formula & symmetry & case & theory & result \\
\hline
CaIrO$_{3}$ & P6$_{3}$22 & - & r²SCAN+SOC & density of states within about 0.2 eV of the Fermi energy 0.346 states/eV per atom \\
ScTa$_{2}$In$_{3}$ & Cmmm & - & r2SCAN & density of states within about 0.2 eV of the Fermi energy 0.531 states/eV per atom \\
PtPdCuGa & P4mm & - & r²SCAN+SOC & density of states within about 0.2 eV of the Fermi energy 0.269 states/eV per atom; mean magnitude of the group velocity on the Fermi surface 8.659 10⁵ m/s \\
NpAsTe & P4/nmm & under uniaxial strain of +2% in the [001] direction & r²SCAN+SOC & density of states within about 0.2 eV of the Fermi energy 0.941 states/eV per atom; maximum site-projected spin moment 3.467 μ_B; largest magnitude of the atomic orbital moment μ$_{L}$ 2.073 μ_B \\
GeSe$_{3}$ & P2$_{1}$/m & - & LDA & density of states within about 0.2 eV of the Fermi energy 0.073 states/eV per atom \\
InScSe$_{2}$ & P4/mmm & - & optPBE-vdW & density of states within about 0.2 eV of the Fermi energy 0.713 states/eV per atom; mean magnitude of the group velocity on the Fermi surface 4.264 10⁵ m/s \\
TaPt$_{2}$ & Fd-3m & - & PBEsol & density of states within about 0.2 eV of the Fermi energy 0.954 states/eV per atom; arithmetic mean of the Voigt and Reuss shear moduli 132.4 GPa; modulus of elasticity (Hill average) 343.7 GPa; C11 402.7 GPa; C12 223.0 GPa; C44 171.8 GPa \\
Ta5Al & C2/m & at 6 GPa & r2SCAN & density of states within about 0.2 eV of the Fermi energy 0.714 states/eV per atom \\
Ir$_{5}$Ni$_{3}$ & I-4m2 & biaxially strained by -2.4% in the (001) plane, cell otherwise fixed & r²SCAN+rVV10 & density of states within about 0.2 eV of the Fermi energy 1.400 states/eV per atom \\
In$_{2}$BSbAs$_{2}$ & Imm2 & - & r2SCAN & density of states within about 0.2 eV of the Fermi energy 0.108 states/eV per atom \\
B11 TiAg & P4/nmm & -0.8% uniaxial strain along [110] & HSE06 & density of states within about 0.2 eV of the Fermi energy 0.283 states/eV per atom; total energy per atom referenced to zero strain 0.241 meV/atom; σ$_{uniaxial}$ (tensile > 0) -0.565 GPa \\
Mg$_{4}$CuPdGe$_{2}$ & P-6m2 & under uniaxial strain of +2% in the [1-100] direction & WC & density of states within about 0.2 eV of the Fermi energy 0.341 states/eV per atom \\